Computed values

When PtSrBa₂ [Cmcm] is calculated with r²SCAN+rVV10, the interlayer d-spacing of the bulk is 7.28 angstrom and the shortest interatomic distance between layers is 4.53 angstrom.
We ran r²SCAN+rVV10 on PtRh₂Ba₈ [C2/m] and found that its interlayer d-spacing of the bulk is 7.65 angstrom and its shortest interatomic distance between layers is 4.59 angstrom.
When Ba3RhZn [Pmmn] is calculated with r²SCAN+rVV10, the interlayer d-spacing of the bulk is 5.65 angstrom and the shortest interatomic distance between layers is 4.13 angstrom.
We ran r²SCAN+rVV10 on SiSe₂ [P2₁/c] and found that its interlayer d-spacing of the bulk is 6.20 angstrom and its shortest interatomic distance between layers is 3.70 angstrom.
We ran r²SCAN+rVV10 on ScPS₄ [P2₁/c] and found that its interlayer d-spacing of the bulk is 6.76 angstrom and its shortest interatomic distance between layers is 3.63 angstrom.
We ran r²SCAN+rVV10 on Ga₂Cu₂Se₇Cl₈ [C2/c] and found that its interlayer d-spacing of the bulk is 8.05 angstrom and its shortest interatomic distance between layers is 3.26 angstrom.
We ran r²SCAN+rVV10 on PdBa₆N [C2/m] and found that its interlayer d-spacing of the bulk is 6.71 angstrom and its shortest interatomic distance between layers is 4.63 angstrom.
When C16H12Ag2N8 [P-1] is calculated with r²SCAN+rVV10, the interlayer d-spacing of the bulk is 3.92 angstrom and the shortest interatomic distance between layers is 2.61 angstrom.
We ran r²SCAN+rVV10 on LuO₂H₂Br [P2₁/m] and found that its interlayer d-spacing of the bulk is 6.60 angstrom and its shortest interatomic distance between layers is 2.62 angstrom.
We ran r²SCAN+rVV10 on BiGdTe₃ [R3m] and found that its interlayer d-spacing of the bulk is 10.46 angstrom and its shortest interatomic distance between layers is 3.95 angstrom.
When TiTeS [R-3m] is calculated with r²SCAN+rVV10, the interlayer d-spacing of the bulk is 6.39 angstrom and the shortest interatomic distance between layers is 3.64 angstrom.
We ran r²SCAN+rVV10 on C₂H₄CdIN₅ [P2₁/c] and found that its interlayer d-spacing of the bulk is 6.66 angstrom and its shortest interatomic distance between layers is 2.66 angstrom.
When C₇H₇AgO₃S [P2₁/c] is calculated with r²SCAN+rVV10, the interlayer d-spacing of the bulk is 15.21 angstrom and the shortest interatomic distance between layers is 2.33 angstrom.
We ran r²SCAN+rVV10 on PuCCl [C2/m] and found that its interlayer d-spacing of the bulk is 9.49 angstrom and its shortest interatomic distance between layers is 3.61 angstrom.
We ran r²SCAN+rVV10 on P₂O₅ [Pnma] and found that its interlayer d-spacing of the bulk is 4.55 angstrom and its shortest interatomic distance between layers is 2.79 angstrom.
When C5H9LiO2 [P21/c] is calculated with r²SCAN+rVV10, the interlayer d-spacing of the bulk is 14.08 angstrom and the shortest interatomic distance between layers is 2.37 angstrom.
We ran r²SCAN+rVV10 on PbNpO₈Te₂ [C2/m] and found that its interlayer d-spacing of the bulk is 6.11 angstrom and its shortest interatomic distance between layers is 2.84 angstrom.
We ran r²SCAN+rVV10 on ZnBrCl [Pmm2] and found that its interlayer d-spacing of the bulk is 5.55 angstrom and its shortest interatomic distance between layers is 3.80 angstrom.
We ran r²SCAN+rVV10 on SnCoSe₃ [P2₁/m] and found that its interlayer d-spacing of the bulk is 8.94 angstrom and its shortest interatomic distance between layers is 3.74 angstrom.
When AgCuS6 [C2/m] is calculated with r²SCAN+rVV10, the interlayer d-spacing of the bulk is 7.02 angstrom and the shortest interatomic distance between layers is 3.62 angstrom.
We ran r²SCAN+rVV10 on Ta₂AgSe₂S₄ [C2/m] and found that its interlayer d-spacing of the bulk is 5.96 angstrom and its shortest interatomic distance between layers is 3.54 angstrom.
We ran r²SCAN+rVV10 on Al₂SrCl₈ [P2/c] and found that its interlayer d-spacing of the bulk is 6.70 angstrom and its shortest interatomic distance between layers is 3.68 angstrom.
When C₁₄H₁₂CdN₈S₂ [P1̄] is calculated with r²SCAN+rVV10, the interlayer d-spacing of the bulk is 6.91 angstrom and the shortest interatomic distance between layers is 2.55 angstrom.
We ran r²SCAN+rVV10 on Ge3AsTe6 [P21/m] and found that its interlayer d-spacing of the bulk is 11.22 angstrom and its shortest interatomic distance between layers is 3.30 angstrom.
We ran r²SCAN+rVV10 on MgSnN [C2/m] and found that its interlayer d-spacing of the bulk is 10.09 angstrom and its shortest interatomic distance between layers is 3.89 angstrom.
When AgPdS4 [C2/m] is calculated with r²SCAN+rVV10, the interlayer d-spacing of the bulk is 6.52 angstrom and the shortest interatomic distance between layers is 3.40 angstrom.